First-principles data

bare GaAs(110), etch step *GaBr + HBr(g) → *GaBr-Br + H (on 1 As), where Br is shared with Ga (HBr splitting its H-Br bond; once the site has reacted with 1 HBr), 1.35 nm² cell | r2SCAN+rVV10 (remark: not checked against measurements) | energy change on adsorption of the intact reactant (negative if bound) -0.77 eV | ΔE (separated reactants → product) -0.55 eV
H/GaN(0001), with the reaction site excluded from the H coverage, reaction B(C2H5)3(g) + NH2* → NH(B(C2H5)2)* + C2H6(g) (exchange with a surface group; the two bonds swap partners) at a surface Ga atom, 0.75 ML H coverage, H on an adjacent Ga, 1.05 nm² surface cell | ωB97M-V//r2SCAN+rVV10 (remark: not checked against measurements; the surface rearranged as it relaxed) | energy of adsorption before reaction, with negative values for bound states -1.18 eV | reaction energy from separated reactants to separated products -1.06 eV | reaction energy from separated reactants to adsorbed products, before desorption -1.68 eV | desorption energy E$_{des}$ (gaseous product) 0.62 eV
slab of Si(110) whose top-layer atoms are each capped with one H, etch step H2O2(g) → H2O (near the surface, with no covalent bond to it) + O (on the site's own Si and its neighbour Si), with the surface's Si-Si (the named bond) parted (the first reaction of H2O2 near the Si-Si chain bond of (*Si)(*SiH)2SiH), simulation cell of 1.25 nm² | r2SCAN+rVV10 (remark: not checked against measurements) | energy change on adsorption of the intact reactant (negative if bound) -0.20 eV | ΔE (separated reactants → product) -4.82 eV
noncrystalline SiO$_{2}$ with a mixed termination of Me3SiO (2.1 per nm²) and OH (2.1 per nm²), etch step (*O)3Si(OSi(CH3)3) + HCl(g) → (*O)3SiCl + Si(CH3)3(OH)(g) (HCl replacing OSi(CH3)3), Si site with initial Si-O bond lengths of 1.59, 1.61, 1.65 and 1.65 Å, cleavage of the 1.59 Å bond, 1.45 nm² surface cell | RPBE//r2SCAN+rVV10 (remark: not checked against measurements; one patch of a glass that a learned potential made; one site of one small amorphous model) | energy change on adsorption of the intact reactant (negative if bound) -0.15 eV | reaction energy from separated reactants to separated products -0.01 eV | reaction energy from separated reactants to adsorbed products 0.84 eV | desorption energy E$_{des}$ of the volatile product -0.85 eV
fluorinated α-Al2O3(0001), with 10.2 F per nm², ligand transfer F* + SnCl4 → Cl* + SnFCl3, which hands Cl to a top Al atom (originally bonded to 2 O and 2 F), 1.37 nm² cell | r2SCAN+rVV10 (remark: not checked against measurements; the starting site has a lower form) | energy of adsorption before the reaction step (negative if bound) -0.72 eV | reaction energy from the separated reactants to the separated products 0.52 eV | reaction energy from the separated reactants to the adsorbed products, before desorption -0.67 eV | desorption energy of the product molecule 1.19 eV
Ge(111), with one H on each top Ge atom, etch step (*Ge)3Ge(CH3) + HF(g) → (*Ge)2GeF(CH3) + *GeH (HF breaking the Ge-Ge back bond), 1.25 nm² cell | RPBE//r2SCAN+rVV10 (remark: not checked against measurements) | energy of adsorption before the reaction step (negative if bound) -0.01 eV | ΔE$_{rxn}$ (separated reactants → product) 0.97 eV
β-Si3N4(0001) with 6.0 NH2 and 6.0 NH per nm², reaction N-AlMe(NH2)* + NH3 → N-Al(NH2)2* + CH4 (co-reactant's ligand exchange; following N-H* + AlMe3 → N-AlMe2* + CH4 and then N-AlMe2* + NH3 → N-AlMe(NH2)* + CH4; the grafted Al is bonded to one N and two NH2 of the surface), 1.50 nm² cell | HSE06-D3(BJ)//r2SCAN+rVV10 (remark: not checked against measurements) | energy change on reactant adsorption (adsorbed minus separated) -0.43 eV | reaction energy from separated reactants to separated products -0.86 eV | reaction energy from isolated reactants to adsorbed products (before desorption) -1.02 eV | desorption energy of the gaseous byproduct 0.17 eV
hydroxylated monoclinic HfO$_{2}$($\bar{1}$11) with 2.3 terminal and 2.3 bridging OH/nm², reaction O-H* + Cu(hfac)2 → O-Cu(hfac)* + Hhfac (first ligand exchange), A = 1.31 nm² per surface cell | ωB97M-V//r2SCAN+rVV10 (remark: not checked against measurements; a bond of the adsorbed molecule has already changed) | energy of adsorption before reaction, with negative values for bound states -2.80 eV
hydroxylated cubic bixbyite Y$_{2}$O$_{3}$(111) with 3.1 bridging OH groups per nm², reaction O-H* + Ti(NMe2)4 → O-Ti(NMe2)3* + HNMe2 (first ligand exchange), A = 1.94 nm² per surface cell | ωB97M-V//r2SCAN+rVV10 (remark: not checked against measurements; other bonds change too) | energy of adsorption before reaction, with negative values for bound states -2.35 eV
bare m-WO$_{3}$(001) surface, etch step CCl4(g) → CCl3 (near the surface, with no covalent bond to it) + Cl (on 1 W), where the CCl3 is held as a cation (CCl4 breaking its C-Cl bond), surface area of 1.08 nm² per cell | HSE06-D3(BJ)//r2SCAN+rVV10 (remark: not checked against measurements) | energy of adsorption before the reaction step (negative if bound) -0.60 eV | ΔE$_{rxn}$ (separated reactants → product) 0.65 eV
(10$\bar{1}$0) surface of AlN with one NH$_{2}$ group on each outermost aluminum atom and one hydrogen atom on each outermost nitrogen atom, reaction N-AlMeCl* + H → N-AlCl* + CH4 (ligand's removal by a hydrogen atom; following N-H* + AlMe2Cl → N-AlMeCl* + CH4; the grafted Al is bonded to one N and one NH2 of the surface), in-plane supercell area of 0.93 nm² | HSE06-D3(BJ)//r2SCAN+rVV10 (remark: not checked against measurements) | energy change on reactant adsorption (adsorbed minus separated) -0.01 eV | reaction energy from separated reactants to separated products -1.17 eV | reaction energy from isolated reactants to adsorbed products (before desorption) -1.36 eV | desorption energy of the gaseous byproduct 0.18 eV
fivefold-coordinated site on the α-AlF$_{3}$ (01$\bar{1}$2) surface, ligand transfer F* + In(CH3)3 → CH3* + InF(CH3)2, which hands CH3 to a top Al atom (originally bonded to 5 F), surface area of 1.92 nm² per cell | RPBE//r2SCAN+rVV10 (remark: not checked against measurements) | energy of adsorption before the reaction step (negative if bound) -0.56 eV | reaction energy from the separated reactants to the separated products 1.50 eV | reaction energy from the separated reactants to the adsorbed products, before desorption 0.30 eV | desorption energy of the product molecule 1.20 eV
fluorinated wurtzite ZnO(0001) (5.6 bridging F nm⁻²), etch step *ZnF2 + HF(g) → *ZnF2-F + H (on 1 O), where F is shared with Zn and Zn (HF splitting its H-F bond), simulation cell of 1.08 nm² | RPBE//r2SCAN+rVV10 (remark: not checked against measurements; the polar slab has an unscreened field) | energy change on adsorption of the intact reactant (negative if bound) -0.57 eV | ΔE (separated reactants → product) -0.23 eV
InSb (110) surface, otherwise clean, reaction AsH3(g) + CH3* → AsH2* + CH4(g) (exchange with a surface group; the molecule's H atom bonds to the surface group's C atom, and the rest of the molecule stays on the surface) at a surface In atom, adjacent Sb-H group, surface supercell of 1.80 nm² | r2SCAN+rVV10 (remark: not checked against measurements) | energy of adsorption before reaction, with negative values for bound states -0.58 eV | reaction energy from separated reactants to separated products -0.94 eV | reaction energy from separated reactants to adsorbed products, before desorption -1.16 eV | desorption energy E$_{des}$ (gaseous product) 0.22 eV
zinc blende ZnS(110), unpassivated, etch step Br2(g) → Br (on 1 S) + Br (on 2 Zn) (Br2 breaking its Br-Br bond), surface area of 1.22 nm² per cell | rev-vdW-DF2//r2SCAN+rVV10 (remark: not checked against measurements) | energy of adsorption before the reaction step (negative if bound) -0.79 eV | ΔE$_{rxn}$ (separated reactants → product) -0.40 eV
otherwise H-terminated 3C-SiC(001)-(2×1) surface, reaction Al(CH3)3(g) → Al(CH3)2* + CH3* (dissociative adsorption) at the two atoms of one dimer (bare Si and bare Si), A = 1.52 nm² per surface cell | rev-vdW-DF2//r2SCAN+rVV10 (remark: not checked against measurements) | energy of adsorption before reaction, with negative values for bound states -1.02 eV | reaction energy ΔE, separated reactants → product -3.07 eV
dimerized Si$_{0.5}$Ge$_{0.5}$(100)-(2×1) with all dimer atoms singly capped by hydrogen, etch step (*Ge)2(*SiH)Ge• + CH2F2(g) → (*Ge)2(*SiH)GeF + CH2F(g) (the dangling bond taking F from CH2F2), simulation cell of 1.22 nm² | rev-vdW-DF2//r2SCAN+rVV10 (remark: not checked against measurements; one random arrangement of the alloy) | energy change on adsorption of the intact reactant (negative if bound) -0.19 eV | reaction energy from separated reactants to separated products 0.45 eV | reaction energy from separated reactants to adsorbed products 0.23 eV | desorption energy E$_{des}$ of the volatile product 0.22 eV
OH-terminated anatase TiO$_{2}$(001) with 4.7 terminal OH groups per nm², reaction O-H* + ZrCp(NMe2)3 → O-Zr(C5H5)(NMe2)2* + HNMe2 (first ligand exchange), A = 1.28 nm² per surface cell | HSE06-D3(BJ)//r2SCAN+rVV10 (remark: not checked against measurements; a more strongly bound state lies off this path; an electron probably moves on adsorption; charge probably enters the slab's conduction band, so it's sensitive to the k-mesh and method; its electronic state is in doubt; the surface has already gained unpaired spins) | energy of adsorption before reaction, with negative values for bound states -0.49 eV
HfF4(100), ligand transfer F* + SiCl4 → Cl* + SiFCl3, which hands Cl to a top Hf atom (originally bonded to 6 F; already with 2 Cl in place of as many F), 1.52 nm² cell | ωB97M-V//r2SCAN+rVV10 (remark: not checked against measurements) | energy of adsorption before the reaction step (negative if bound) -0.39 eV
β-phase ZrF$_{4}$(100) with a single added ZrF$_{4}$ unit, ligand transfer F* + SiCl4 → Cl* + SiFCl3, which hands Cl to the added Zr atom (originally bonded to 6 F; already with 1 Cl in place of as many F), surface area of 1.54 nm² per cell | RPBE//r2SCAN+rVV10 (remark: not checked against measurements) | energy of adsorption before the reaction step (negative if bound) 0.73 eV | reaction energy from the separated reactants to the separated products 0.12 eV | reaction energy from the separated reactants to the adsorbed products, before desorption 0.41 eV | desorption energy of the product molecule -0.30 eV | ΔE (separated reactants → separated products, most stable surface structure found) -0.07 eV